First-principles data

SCAN predicts that Ge2Pb5C [Pm] has a density of states N(E) averaged over approximately EF ± 0.2 eV of 0.387 states/eV per atom.